Calculated properties

PBE+D3(BJ) predicts that rhombohedral Al$_2$PAs in R3m has a mean atomic volume of 21.5 Å3/atom.